| crystal | theory | shortest N–Ir bond length between adsorbate and surface [angstrom] | shortest C–Ir bond length between adsorbate and surface [angstrom] | maximum N–C bond distance in the adsorbate [angstrom] | internal C-C bond length of the adsorbate [angstrom] |
|---|---|---|---|---|---|
| NCCN adsorbed on Ir(111) | rev-vdW-DF2 | 2.01 | 2.03 | 1.36 | 1.42 |